DFT results

| Crystal | Space group | Method | AFQMC correction to E_coh [eV/atom] |
|---|---|---|---|
| elpasolite Rb₂NaInF₆ | - | AFQMC on cohesion (against r2SCAN) | 0.01 |
| AgZnGaS₃ (silver zinc gallium sulfide) | Cm | AFQMC on cohesion (against r2SCAN+rVV10) | -0.10 |
| KZnP (potassium zinc phosphide) | P6₃/mmc | AFQMC on cohesion (against r2SCAN) | -0.05 |
| 3R delafossite YCuO₂ | - | AFQMC on cohesion (against r2SCAN) | 0.00 |
| SrZn2O3 | Immm | AFQMC on cohesion (against r2SCAN) | -0.04 |
| LiAl₅S₈ (lithium aluminum sulfide) | P4̄2m | AFQMC on cohesion (against r2SCAN) | 0.09 |
| Be2TeSe | I-42d | AFQMC on cohesion (against r2SCAN+rVV10) | -0.16 |
| PbZrO4 | I41/a | AFQMC on cohesion (against r2SCAN) | 0.19 |
| In₂AlPS₃ | Cm | AFQMC on cohesion (against r2SCAN+rVV10) | -0.04 |
| BaSiTeO6 | P312 | AFQMC on cohesion (against r2SCAN+rVV10) | -0.16 |
| Sc2GeTe4 | C2/m | AFQMC on cohesion (against r2SCAN) | -0.01 |
| low quartz (SiO₂) | - | AFQMC on cohesion (against r2SCAN) | 0.00 |
| CuHg₂BS₄ | I4̄ | AFQMC on cohesion (against r2SCAN) | 0.01 |
| MgHgTe₂ (magnesium mercury telluride) | P4̄m2 | AFQMC on cohesion (against r2SCAN+rVV10) | -0.10 |
| B1 BaS | - | AFQMC on cohesion (against r2SCAN+rVV10) | -0.20 |
| Sr2AlNbO6 | Fm-3m | AFQMC on cohesion (against r2SCAN) | 0.03 |